crystal; space group; case; functional; result
chalcopyrite CdGeP2; I-42d; temperature: 600, bands: hse06, carriers: electrons, doping: 19; strained cells' stresses (r2SCAN); longitudinal modulus, as AMSET was given it 126 GPa
YB4; P4/mbm; -; r²SCAN; phonon-limited resistivity at 300 K along the best direction in r2SCAN, with any correction for spin-orbit coupling 12.29 μΩ cm
Sr₃Ga₂P₄; C2/c; -; r2SCAN's bands fitted to HSE06's (with spin-orbit coupling); band gap of the bands used, in HSE06 with spin-orbit coupling 1.77 eV
Cu₃SiO₅; C2/m; -; r2SCAN+U; "density 4.76 g/cm³; energy above competing phases 45 meV/atom"
K₂HgSnTe₄; I4̄2m; gap: HSE06, wavelength: 589, thickness: 500; r2SCAN with independent particles and HSE06's gap; "spread of the onset of absorption between polarisations 0.41 eV; absorption coefficient at 589 nm 8.83 per μm; limiting solar efficiency of a film 500 nm thick 18.5 %; electronic permittivity by independent particles 7.89"
SrCdBiH; P4/nmm; -; r2SCAN+rVV10; "scattering efficiency of the strongest Raman line above 50 cm⁻¹ 9165.6 10⁻⁹ per cm and steradian; scattering efficiency of all the Raman lines above 50 cm⁻¹, longitudinal ones aside 18887.9 10⁻⁹ per cm and steradian; share of the strongest Raman line in the spectrum's area 49 %; highest vibration at Γ, without the longitudinal shift 771 cm⁻¹"
Ba₃SrZn₂W₂O₁₂; R3m; -; HSE06; net moment 0.00 μB/atom
Cu₁₁Ta₆O₂₆; P1̄; -; r2SCAN+U; volume 11.9 Å³/atom
Cd₄Se₃S; Pmn2₁; -; r2SCAN+rVV10; "density 5.42 g/cm³; energy above competing phases 2 meV/atom; cohesive energy 2.80 eV/atom"
Ni₅O₈; R3̄m; -; r2SCAN+U with the gap of HSE06, with independent particles; "film's extinction coefficient k at 365 nm 1.38; film's refractive index n at 365 nm 3.71"
Cs₃ErTe₃; C2/m; -; Boltzmann equation in the hybrid HSE06; mean width of the phonons, as a share of their frequency, at 300 K by the Boltzmann equation in HSE06 8.60 %
Ta₂NiB₂; P4/mbm; -; r²SCAN; bulk modulus 284 GPa